Simulation summary

According to Boltzmann equation in r2SCAN, BaCdO2 (space group Pnma, no. 62) (temperature: 300) has a directionally averaged lattice thermal conductivity κ_L at 300 K from the r2SCAN phonon BTE of 3.62 W/m-K, a minimum over directions of the lattice thermal conductivity κ_l at 300 K from r2SCAN Boltzmann transport of 3.42 W/m-K, a max-to-min anisotropy ratio of the phonon thermal conductivity at 300 K from r²SCAN BTE calculations of 1.17, an average frequency-normalised phonon broadening at 300 K at the r2SCAN level of 3.9 % and a wave-like tunneling fraction of the lattice thermal conductivity at 300 K calculated with r2SCAN of 9.00 %.

According to Boltzmann equation in r2SCAN+rVV10, GaIn3LiP3STe (space group Imm2, no. 44) (temperature: 300) has a directionally averaged lattice thermal conductivity κ_L at 300 K from the r2SCAN phonon BTE of 10.90 W/m-K, a vdW-corrected r2SCAN phonon thermal conductivity κ_ph in the direction of poorest heat conduction at 300 K of 3.08 W/m-K, a lattice thermal conductivity anisotropy κ_max/κ_min at 300 K (dispersion-corrected r2SCAN) of 5 and a wave-like tunneling fraction of the lattice thermal conductivity at 300 K from the Boltzmann transport equation with r2SCAN of 0.57 %.

At the Boltzmann equation in r2SCAN level, lutetium hydride oxide (space group F-43m, no. 216) (temperature: 300, grain: 20) shows a directionally averaged lattice thermal conductivity κ_L at 300 K from the r2SCAN phonon BTE of 33.26 W/m-K, a minimum over directions of the lattice thermal conductivity κ_l at 300 K from r2SCAN Boltzmann transport of 33.26 W/m-K, a max-to-min anisotropy ratio of the phonon thermal conductivity at 300 K from r²SCAN BTE calculations of 1.00, a mean relative spectral width of the phonon modes at 300 K from Boltzmann transport theory at the r²SCAN level of 0.90 %, a wave-like tunneling fraction of the lattice thermal conductivity at 300 K from the Boltzmann transport equation with r2SCAN of 0.00 % and a mean phonon thermal conductivity κ_ph at 300 K and 20 nm grain size calculated with the r2SCAN functional of 8.4 W/m-K.

At the Boltzmann equation in r2SCAN level, MgNb2O4 (space group Pnnm, no. 58) (temperature: 300) shows a directionally averaged lattice thermal conductivity κ_L at 300 K from the r2SCAN phonon BTE of 29.66 W/m-K, a minimum over directions of the lattice thermal conductivity κ_l at 300 K from r2SCAN Boltzmann transport of 10.26 W/m-K, a max-to-min anisotropy ratio of the phonon thermal conductivity at 300 K from r²SCAN BTE calculations of 4.43, a mean relative spectral width of the phonon modes at 300 K from Boltzmann transport theory at the r²SCAN level of 0.59 % and a wave-like tunneling fraction of the lattice thermal conductivity at 300 K from the Boltzmann transport equation with r2SCAN of 0.79 %.

According to Boltzmann equation in r2SCAN, beryllium orthosilicate (space group I-42d, no. 122) (temperature: 300) has a directionally averaged lattice thermal conductivity κ_L at 300 K from the r2SCAN phonon BTE of 85.20 W/m-K, a minimum over directions of the lattice thermal conductivity κ_l at 300 K from r2SCAN Boltzmann transport of 84.32 W/m-K, a max-to-min anisotropy ratio of the phonon thermal conductivity at 300 K from r²SCAN BTE calculations of 1.02, a mean relative spectral width of the phonon modes at 300 K from Boltzmann transport theory at the r²SCAN level of 0.31 % and a wave-like tunneling fraction of the lattice thermal conductivity at 300 K from the Boltzmann transport equation with r2SCAN of 0.73 %.

At the Boltzmann equation in r2SCAN level, AlCNSi (space group R3m, no. 160) (temperature: 300, grain: 20) shows a directionally averaged lattice thermal conductivity κ_L at 300 K from the r2SCAN phonon BTE of 258.96 W/m-K, a minimum over directions of the lattice thermal conductivity κ_l at 300 K from r2SCAN Boltzmann transport of 220.38 W/m-K, a max-to-min anisotropy ratio of the phonon thermal conductivity at 300 K from r²SCAN BTE calculations of 1.26, a mean relative spectral width of the phonon modes at 300 K from Boltzmann transport theory at the r²SCAN level of 0.16 %, a wave-like tunneling fraction of the lattice thermal conductivity at 300 K from the Boltzmann transport equation with r2SCAN of 0.21 % and a mean phonon thermal conductivity κ_ph at 300 K and 20 nm grain size calculated with the r2SCAN functional of 32.2 W/m-K.

According to Boltzmann equation in r2SCAN+rVV10, GeNiS (space group P213, no. 198) (temperature: 300) has a directionally averaged lattice thermal conductivity κ_L at 300 K from the r2SCAN phonon BTE of 18.76 W/m-K, a minimum over directions of the lattice thermal conductivity κ_l at 300 K from r2SCAN Boltzmann transport of 18.76 W/m-K, a max-to-min anisotropy ratio of the phonon thermal conductivity at 300 K from r²SCAN BTE calculations of 1.00, a mean relative spectral width of the phonon modes at 300 K from Boltzmann transport theory at the r²SCAN level of 0.40 % and a wave-like tunneling fraction of the lattice thermal conductivity at 300 K from the Boltzmann transport equation with r2SCAN of 1.00 %.

At the Boltzmann equation in r2SCAN level, B2GeMgO6 (space group R-3, no. 148) (temperature: 300) shows a directionally averaged lattice thermal conductivity κ_L at 300 K from the r2SCAN phonon BTE of 18.80 W/m-K, a lowest directional κ_L at 300 K (r2SCAN) of 12.8 W/m-K, a max-to-min anisotropy ratio of the phonon thermal conductivity at 300 K from r²SCAN BTE calculations of 1.70, a mean relative spectral width of the phonon modes at 300 K from Boltzmann transport theory at the r²SCAN level of 0.75 % and a wave-like tunneling fraction of the lattice thermal conductivity at 300 K from the Boltzmann transport equation with r2SCAN of 1.52 %.